Relaxed structures from a DFT study of interstitial H near the interface of amorphous Al2O3 on monolayer MoS2

They can include metastable forms and reference structures, such as a clean host or a free molecule. Learned potentials proposed many of the starting structures, and made any amorphous part.

A periodic cell (Al120H17Mo32O188S64, charge -1), relaxed in HSE06+D3(BJ):
421
Lattice="12.6898 10.9897 0 -12.6898 10.9897 0 0 0 19.6064" pbc="T T T"
S 0.524 1.675 1.645
S -4.21 4.411 1.592
S -1.034 4.408 1.586
S 2.127 4.403 1.599
S 3.735 7.146 1.566
S -5.797 7.158 1.59
S -2.636 7.166 1.582
S 0.549 7.153 1.558
S 6.904 7.159 1.585
S -10.542 9.902 1.58
S -7.378 9.907 1.579
S -4.213 9.909 1.585
S -1.074 9.907 1.593
S 2.147 9.901 1.573
S 5.322 9.907 1.576
S 8.49 9.914 1.599
S -8.968 12.66 1.575
S -5.793 12.661 1.58
S -2.626 12.66 1.588
S 0.523 12.675 1.643
S 3.727 12.662 1.574
S 6.9 12.659 1.591
S 10.06 12.66 1.617
S -7.381 15.4 1.579
S -4.204 15.409 1.582
S -1.029 15.41 1.585
S 2.128 15.401 1.602
S 5.308 15.401 1.586
S 3.73 18.143 1.576
S -2.62 18.17 1.602
S 0.551 18.151 1.568
S -1.061 20.9 1.603
Mo -2.621 3.509 3.136
Mo 3.722 3.497 3.124
Mo -4.211 6.242 3.124
Mo -1.036 6.25 3.105
Mo 2.139 6.246 3.106
Mo 5.311 6.237 3.119
Mo -8.957 8.982 3.116
Mo -5.794 8.996 3.124
Mo -2.634 8.993 3.133
Mo 0.533 8.984 3.094
Mo 3.736 8.976 3.102
Mo 6.9 8.994 3.124
Mo -10.548 11.742 3.117
Mo -7.383 11.743 3.113
Mo -4.214 11.741 3.122
Mo -1.052 11.733 3.134
Mo 2.14 11.743 3.108
Mo 5.306 11.739 3.116
Mo 8.473 11.741 3.143
Mo 11.643 11.734 3.149
Mo -5.794 14.49 3.121
Mo -2.618 14.497 3.123
Mo 3.721 14.486 3.126
Mo 6.891 14.488 3.132
Mo -4.202 17.235 3.124
Mo -1.031 17.244 3.118
Mo 2.139 17.24 3.115
Mo 5.306 17.228 3.126
Mo 0.541 19.98 3.105
Mo 0.546 3.513 3.155
Mo 10.065 8.999 3.152
Mo 0.546 14.507 3.153
S 0.552 7.163 4.64
S 3.723 7.155 4.65
S -10.558 9.889 4.611
S 2.128 9.883 4.593
S 3.721 12.645 4.645
S -8.965 12.652 4.65
S 0.555 1.666 4.675
S -4.211 4.415 4.673
S -1.038 4.45 4.657
S 2.146 4.433 4.669
S -5.797 7.162 4.661
S -2.617 7.158 4.655
S 6.896 7.159 4.658
S -7.382 9.914 4.656
S -4.215 9.914 4.67
S -1.033 9.897 4.66
S 5.304 9.905 4.652
S 8.473 9.91 4.683
S 0.549 12.65 4.665
S -5.801 12.658 4.658
S -2.629 12.663 4.657
S 6.88 12.656 4.671
S 10.062 12.666 4.674
S -7.381 15.399 4.66
S -4.206 15.402 4.663
S -1.041 15.433 4.655
S 2.144 15.422 4.67
S 5.302 15.398 4.668
S -2.616 18.148 4.668
S 3.722 18.146 4.661
S 0.556 18.156 4.652
S -1.024 20.891 4.676
H -10.588 10.634 6.562
H 2.013 10.591 6.553
H -4.364 6.976 6.778
H -4.406 18.013 6.807
H 9.143 13.176 7.144
H -3.474 13.258 7.214
O -1.305 3.525 7.335
H 3.266 13.295 7.301
O 2.296 13.591 7.321
O 2.269 2.63 7.365
O 2.298 10.865 7.433
O -1.329 14.513 7.352
O -10.361 10.873 7.468
H -8.984 13.166 7.518
O -2.126 9.118 7.643
O -1.018 6.563 7.702
O -4.166 6.875 7.717
O -1.015 17.557 7.673
O -4.178 17.891 7.736
O -2.116 20.115 7.655
O -0.311 0.638 7.829
O -0.321 11.611 7.838
O -7.995 13.027 7.809
O 4.752 13.011 7.771
O 0.754 8.879 7.859
O -3.164 12.701 7.93
O 9.501 12.697 7.892
O 0.753 19.871 7.855
O 6.65 15.533 8.015
O 1.086 16.31 8.048
O 3.905 4.794 8.112
Al -0.651 4.875 8.138
O 1.101 5.337 8.067
O -6 15.544 8.072
O 3.857 15.753 8.108
Al -0.671 15.877 8.129
Al 1.391 1.334 8.169
Al -1.346 2.064 8.236
Al -2.443 7.531 8.185
Al -0.691 9.861 8.213
Al 1.38 12.271 8.179
Al -2.434 18.523 8.18
Al -0.682 20.87 8.217
Al 0.771 7.129 8.301
O 2.741 7.57 8.304
Al -1.311 13.062 8.271
Al 0.772 18.114 8.28
O 2.735 18.549 8.3
Al 2.243 4.031 8.409
O -8.079 9.876 8.411
O 4.574 9.902 8.409
Al 5.259 14.578 8.404
Al -10.211 9.348 8.467
Al 2.505 9.36 8.465
Al -7.408 14.64 8.464
Al 2.196 15.003 8.452
Al -5.561 6.056 8.612
O -7.073 7.109 8.587
O 5.622 7.128 8.593
Al -7.513 11.544 8.733
Al 5.193 11.598 8.703
Al -5.552 17.078 8.66
Al 3.959 6.419 8.779
Al 3.952 17.382 8.763
O -5.882 12.121 9.078
O 0.512 13.712 9.105
O 0.408 2.732 9.222
O 6.851 12.108 9.157
Al -7.151 8.701 9.37
Al 5.512 8.729 9.355
Al -4.154 12.405 9.386
Al 8.593 12.44 9.416
O 2.369 12.075 9.636
O -10.337 12.096 9.653
O -1.124 4.836 9.861
O -2.588 7.223 9.89
O -1.099 15.825 9.862
O -2.573 18.134 9.863
O -1.848 1.939 9.977
O 0.238 7.308 10.001
O -0.679 9.892 9.997
O -1.747 12.937 10.027
O 0.255 18.288 9.979
O -0.667 20.896 10.001
O 2.607 3.751 10.128
O -3.332 11.049 10.145
O 9.365 11.034 10.125
O 2.6 14.705 10.139
O -5.802 9.364 10.232
O 6.85 9.39 10.222
O -10.529 9.649 10.221
O 2.154 9.64 10.221
O -7.453 14.358 10.218
O 5.255 14.359 10.191
O -5.085 6.182 10.31
O -5.112 17.215 10.37
O 3.679 6.155 10.523
O -7.834 11.526 10.507
O 4.864 11.511 10.508
O 3.689 17.125 10.513
Al 1.576 2.375 10.625
Al 1.562 13.326 10.616
O -4.667 13.554 10.639
Al -0.929 3.289 10.7
Al -1.164 6.409 10.747
O 8.049 13.558 10.697
Al -1.433 11.277 10.819
Al 11.223 11.288 10.81
Al -0.987 14.346 10.785
Al -1.14 17.414 10.769
O -8.038 8.553 10.878
O 4.63 8.564 10.863
Al 0.572 8.846 10.897
Al -9.588 11.139 10.946
Al 3.11 11.125 10.936
Al -6.477 12.914 10.89
Al 6.236 12.912 10.86
Al 0.575 19.824 10.887
Al 8.226 10.118 11.035
Al 3.97 4.447 11.111
Al -4.452 10.115 11.077
Al 3.98 15.403 11.085
Al -3.754 7.153 11.313
Al -3.737 18.124 11.293
O 0.165 0.923 11.374
O 0.225 11.854 11.375
Al 3.404 7.562 11.616
Al 3.422 18.528 11.618
O 9.204 8.831 11.666
Al -7.072 9.956 11.729
Al 5.608 9.991 11.69
O 0.485 3.244 11.835
Al -5.842 5.591 11.777
O -3.525 8.846 11.837
O 0.468 14.202 11.823
Al -5.839 16.647 11.877
O -2.142 3.556 12.047
O -5.644 11.186 11.967
O 7.07 11.185 11.982
O -2.446 6.254 12.096
O 1.75 7.936 12.121
O 2.603 12.63 12.133
O -10.086 12.651 12.131
Al -3.876 14.132 12.079
Al 8.858 14.089 12.139
O -2.176 14.593 12.093
O -2.436 17.262 12.11
O 1.767 18.921 12.104
O -0.128 5.696 12.237
O -0.121 16.656 12.23
O -0.65 19.357 12.245
O 5.306 5.002 12.294
O -0.637 8.42 12.303
O 5.319 15.948 12.265
O -8.797 10.34 12.405
O 3.88 10.331 12.4
O -2.046 10.839 12.48
O 10.614 10.861 12.476
O 2.87 4.362 12.629
O -6.819 13.281 12.632
O 5.868 13.278 12.609
O 2.894 15.305 12.599
O -4.955 6.793 12.722
O -5.009 15.299 12.66
O 7.708 15.298 12.698
O 7.788 6.834 12.802
Al 0.747 1.542 12.902
Al 10.527 9.122 12.919
Al 0.763 12.515 12.904
Al -2.128 9.121 13.025
Al 0.992 4.422 13.095
Al -1.742 4.966 13.084
Al 0.46 7.159 13.109
O 6.151 9.064 13.136
Al 1.003 15.406 13.084
Al 0.499 18.12 13.104
O -6.494 9.037 13.166
O -3.873 12.791 13.191
Al -1.759 16.017 13.156
O 3.986 7.139 13.294
O 8.841 12.777 13.312
O 4.026 18.113 13.285
Al -5.614 12.253 13.612
Al 7.06 12.266 13.605
Al -9.485 13.696 13.601
Al 3.199 13.698 13.586
Al -2.378 12.042 13.692
Al -6.561 14.84 13.692
Al 6.068 14.819 13.675
Al -9.578 10.829 13.846
Al 3.13 10.85 13.839
O -11.311 11.02 13.769
O 1.399 11.022 13.798
Al 10.317 11.97 13.798
Al 3.393 5.587 13.983
Al 3.413 16.564 13.973
O 1.628 16.838 14.041
O -0.702 1.537 14.052
O 1.47 2.849 14.127
Al -4.598 5.739 14.094
O 1.56 5.878 14.107
Al -7.812 8.417 14.13
Al 4.859 8.427 14.116
O -0.697 12.535 14.056
O 1.464 13.839 14.112
O 9.179 8.978 14.167
O -0.515 4.346 14.292
O -3.053 4.849 14.294
O -0.526 15.343 14.328
Al -4.502 16.912 14.265
O -3.239 8.641 14.445
O -3.071 15.853 14.351
O 4.356 3.891 14.465
O 4.328 14.878 14.466
O -0.609 7.135 14.633
Al 7.392 9.227 14.608
O -8.956 12.28 14.622
O 3.74 12.293 14.63
O -0.499 18.045 14.597
Al -5.235 9.147 14.727
O -1.052 20.619 14.71
O -5.758 10.911 14.774
O 6.887 10.957 14.78
O -5.806 13.615 14.816
O 6.843 13.627 14.806
O -6.067 16.283 14.822
O 6.536 16.257 14.785
O -9.084 9.487 14.894
O 3.621 9.512 14.896
O -0.998 9.737 14.857
Al -12.516 10.878 15.037
Al 0.229 10.943 15.083
O -2.928 11.405 15.184
Al -0.137 2.801 15.372
O 5.996 8.263 15.428
O 10.015 11.369 15.426
Al -0.119 13.814 15.365
O -6.699 8.259 15.462
Al 0.031 5.626 15.645
O -4.249 6.579 15.704
Al -2.582 7.122 15.723
Al 9.873 9.592 15.697
Al -0.03 16.616 15.71
O 3.63 5.856 15.78
O 3.627 16.855 15.784
O -4.195 17.584 15.938
Al -0.257 19.284 15.864
Al -2.797 4.356 16.006
Al -0.173 8.36 15.951
Al -2.686 9.784 15.985
Al -2.799 15.33 16.03
O 1.041 20.546 16.072
O 0.411 1.222 16.231
O -1.915 2.839 16.17
Al 4.407 4.324 16.231
O 1.106 9.623 16.186
O 0.47 12.274 16.242
O -1.922 13.787 16.18
Al 4.406 15.332 16.235
O -1.699 5.679 16.383
Al -9.925 9.501 16.45
O -4.469 9.62 16.391
O 8.199 9.624 16.371
Al -8.641 12.403 16.374
Al 4.077 12.429 16.38
O 0.651 4.094 16.453
Al 2.842 9.531 16.467
O 0.659 15.078 16.466
Al -5.62 5.519 16.568
O 0.946 6.99 16.582
Al -5.653 11 16.614
Al 7.053 11.017 16.608
Al -2.867 12.371 16.648
Al -5.679 13.732 16.575
Al 7.014 13.75 16.562
Al -5.623 16.484 16.637
O -1.684 16.587 16.603
O 0.901 17.95 16.629
O -1.811 8.345 16.73
O -1.882 19.384 16.698
O 3.341 3.001 16.779
O -4.368 4.144 16.756
Al 9.897 12.42 16.825
O 3.349 13.998 16.787
O -4.366 15.094 16.799
O -6.984 12.292 16.854
O 5.723 12.311 16.875
O -6.8 15.06 17.037
O 5.896 15.082 17.029
Al 2.622 6.607 17.065
Al -7.184 8.077 17.14
Al 5.538 8.083 17.115
O -9.747 11.171 17.113
O -4.553 12.406 17.12
O 8.15 12.427 17.088
Al 2.588 17.591 17.067
Al -2.824 17.918 17.052
O 2.989 11.191 17.159
O -9.114 8.139 17.262
O 3.602 8.146 17.265
O -2.135 10.977 17.445
Al 1.954 3.808 17.576
O 6.205 6.637 17.646
O -6.414 6.661 17.63
O 5.928 9.78 17.645
Al 1.964 14.801 17.586
O -6.767 9.772 17.663
Al -11.384 11.752 17.66
Al 1.347 11.775 17.656
H -1.372 10.851 18.031
O 2.603 5.279 18.156
O 10.679 11.626 18.155
O 2.62 16.265 18.165
H -7.291 10.217 18.331
H 5.427 10.207 18.342
O 1.513 2.353 18.515
O 1.536 13.342 18.537
H -3.34 17.783 18.539
H 12.313 10.735 18.676
O 0.353 10.839 18.699
O -12.104 10.675 18.765
H 10.103 11.392 18.881
H 0.587 9.991 19.067
H 1.021 2.345 19.35
H 1.062 13.337 19.383
